Computed values

Crystal & Space group & Method & Remark & Result \\
\hline
spinel cobalt manganite(211) surface & - & r2SCAN+U & may be polar & specific surface energy 1.39 J m-2 \\
Y2Rh2Al & Immm & r2SCAN & - & shear modulus G 35 GPa; modulus of elasticity in tension 94 GPa \\
tetragonal Ag$_{2}$HgSnSe$_{4}$ & I$\bar{4}$2m & r2SCAN+rVV10 & - & net spin moment 0.00 Bohr magnetons per atom \\
monoclinic HfSe$_{2}$I$_{2}$ & C2/m & HSE06+D3 & - & heat of formation -0.97 eV per atom \\
rhombohedral BiSbSe$_{3}$ & R3m & the study of doping limits (r2SCAN+rVV10, against HSE06's band edges) & - & p-type doping limit relative to the valence band maximum -0.30 eV; n-type doping limit below the conduction band minimum -0.04 eV \\
cubic MgS$_{2}$ & Pa$\bar{3}$ & r2SCAN & - & V/N 18.9 Å3/atom \\
BaPt2P3 & P21/c & r2SCAN+rVV10 & - & K$_{0}$ 98 GPa \\
orthorhombic Zr$_{3}$Mn$_{4}$Ge$_{4}$(121) surface & Immm & r2SCAN & on (121), next to Mn and Zr & r2SCAN energy of NH$_{3}$ fragments coadsorbed on neighboring sites -2.48 eV \\